compound, space group, system, functional, mean binding energy of He in the voids [eV], swelling on filling with He [%]
Ga3Ni2Pt, "Cmmm, no. 65", element: He, r²SCAN, -1.42, 8.1